DFT results

| compound | space group | system | theory | remark | heat of formation [eV atom⁻¹] | experiment |
|---|---|---|---|---|---|---|
| Sc₂V₃InO₉ | P6₃cm, no. 185 | - | PBE+U | - | -2.81 | - |
| AgPbAs | P4₂/mmc, no. 131 | - | DFT-LDA | doubtful: it includes the strain energy of another functional's geometry | 0.31 | - |
| SnSbF | P-6m2 | - | PET-MAD-S 1.6 (machine-learned potential) | - | -0.73 | - |
| HgCd₄S₄Se | I-4m2, no. 119 | - | PET-OMAD-S (machine-learned potential) | - | -0.53 | - |
| MgZn₂Te₃ | P6₃mc, no. 186 | - | DFT (PBEsol) | - | -0.52 | - |
| B-phase VO₂ | - | - | revPBE | doubtful: it includes the strain energy of another functional's geometry | -2.25 | VO2 (P21/c): formation enthalpy -715.5 kJ/mol (298 K) |
| CoGa₄ | Im-3m, no. 229 | - | MACE-MPA-0 (machine-learned potential) | - | -0.20 | - |
| MgSiO₃ | Imm2, no. 44 | started as Cm | DFT (PBEsol) | - | -2.73 | MgSiO3 (enstatite, Pbca): formation enthalpy -1548.9 kJ/mol (298 K) |